[r2SCAN+rVV10] clean ruthenium (0001) surface, reaction Hf(MeCp)2Me(OMe) → C14H19HfO* + H* (by C-H scission; Hf(MeCp)2Me(OMe) = methoxo(methyl)bis(methylcyclopentadienyl)hafnium) at a full inhibitor layer of acetic acid (bound by AcOH → C2H3O2* + ½ H2; 7.6 per nm²), less one molecule per cell,, in-plane cell area 1.57 nm²: Bader charge of the reacting Ru atom at the transition state = 0.07 e, Bader charge of the reacting C atom at the transition state = -0.05 e, Bader charge of the reacting H atom at the transition state = -0.16 e